Computed values

| Compound | Theory | Remark | Result |
|---|---|---|---|
| CaF2(111)/BiOBr(001) junction | r2SCAN+rVV10 | - | work of separation (WoS) 0.195 J m⁻²; shortest interfacial contact distance 2.98 Å; interfacial dipole 0.137 eV |
| Fm-3m Cs2ZrCl6(111) on Fm-3m Cs2TeCl6(111) | r2SCAN+rVV10 | - | work of separation (WoS) 0.311 J m⁻²; shortest interfacial contact distance 3.66 Å; interfacial dipole 0.0417 eV |
| KF(100)/BeSe(100) junction, lattice match 2 | r2SCAN+rVV10 | - | work of separation (WoS) 1.01 J m⁻²; shortest interfacial contact distance 1.56 Å; interfacial dipole -3.71 eV |
| KO(111)/RbO(011) junction | r2SCAN+rVV10 | - | work of separation (WoS) 0.372 J m⁻²; shortest interfacial contact distance 2.58 Å; interfacial dipole -0.00803 eV |
| HfTe2(0001)/BeTe(111)A junction, lattice match 3 | r2SCAN+rVV10 | this method failed a lab check: work of separation | work of separation (WoS) 0.432 J m⁻² |
| YH2(111)/CdAs2(100) junction | r2SCAN+rVV10 | this method failed a lab check: work of separation | work of separation (WoS) 1.16 J m⁻² |
| Ir(111)/Os(0001) junction | r2SCAN+rVV10 | - | work of separation (WoS) 6.64 J m⁻²; shortest interfacial contact distance 2.68 Å; ΔΦ (Ir relative to Os) 0.150 eV |
| Sr3BiN(110)/Sr3GeO(100) junction | r2SCAN+rVV10 | - | work of separation (WoS) 1.65 J m⁻²; shortest interfacial contact distance 2.53 Å; interfacial dipole -0.419 eV |
| GeF2(100)/KBrO3(11-20) junction | r2SCAN+rVV10 | - | work of separation (WoS) 0.163 J m⁻²; shortest interfacial contact distance 2.75 Å; interfacial dipole 0.365 eV |
| Pt(110)/Ta(110) junction, lattice match 4 | r2SCAN+rVV10 | - | work of separation (WoS) 5.77 J m⁻²; shortest interfacial contact distance 2.56 Å; ΔΦ (Pt relative to Ta) 0.471 eV |
| Li2O(111)/CaS(100) junction | r2SCAN+rVV10 | - | work of separation (WoS) 0.451 J m⁻²; shortest interfacial contact distance 2.43 Å; interfacial dipole -1.12 eV |
| Ti(10-10)/Cr(100) junction | r2SCAN+rVV10 | - | work of separation (WoS) 4.15 J m⁻²; shortest interfacial contact distance 2.50 Å; ΔΦ (Ti relative to Cr) -5.63e-05 eV |
| K2O(111)/RbO(011) junction, lattice match 2 | r2SCAN+rVV10 | - | work of separation (WoS) 0.297 J m⁻²; shortest interfacial contact distance 2.74 Å; interfacial dipole 0.0313 eV |
| DyH2(111)/SrF2(111) junction | r2SCAN+rVV10 | this method failed a lab check: work of separation | work of separation (WoS) 0.424 J m⁻² |
| TaC(100)/TiC(100) junction | r2SCAN+rVV10 | - | work of separation (WoS) 4.38 J m⁻²; shortest interfacial contact distance 2.16 Å; ΔΦ (TaC relative to TiC) -0.890 eV |
| NaF(100)/AlO2H(100) junction, lattice match 2 | r2SCAN+rVV10 | - | work of separation (WoS) 0.397 J m⁻²; shortest interfacial contact distance 1.62 Å; interfacial dipole -0.837 eV |
| Fe4N(100)/HfIr3(100) junction | r2SCAN+rVV10 | - | work of separation (WoS) 6.42 J m⁻²; shortest interfacial contact distance 2.54 Å; ΔΦ (Fe4N relative to HfIr3) -1.09 eV |
| TaON(100)/ferroelectric orthorhombic ZrO2(100) junction, lattice match 2 | r2SCAN+rVV10 | - | work of separation (WoS) 2.98 J m⁻²; shortest interfacial contact distance 1.97 Å; interfacial dipole 0.305 eV |
| MgI2(0001)/Te2O5(001) junction | r2SCAN+rVV10 | - | work of separation (WoS) 0.184 J m⁻²; shortest interfacial contact distance 3.29 Å; interfacial dipole -0.202 eV |
| tetragonal GeO2(110)/ZrS2(0001) junction | r2SCAN+rVV10 | - | work of separation (WoS) 0.290 J m⁻²; shortest interfacial contact distance 3.00 Å; interfacial dipole 0.0502 eV |
| In(101)/HfS2(0001) junction | r2SCAN+rVV10 | this method failed a lab check: work of separation | work of separation (WoS) 0.472 J m⁻² |
| BaS(100)/CaCd2Sb2(10-11) junction | r2SCAN+rVV10 | - | work of separation (WoS) 0.591 J m⁻²; shortest interfacial contact distance 2.64 Å; interfacial dipole -1.43 eV |
| SnS2(0001)/GeSb2Te4(0001) junction | r2SCAN+rVV10 | - | work of separation (WoS) 0.235 J m⁻²; shortest interfacial contact distance 3.58 Å; interfacial dipole 0.546 eV |
| NaCl(100)/GaSb(100) junction | r2SCAN+rVV10 | - | work of separation (WoS) 0.218 J m⁻²; shortest interfacial contact distance 2.65 Å; interfacial dipole -0.562 eV |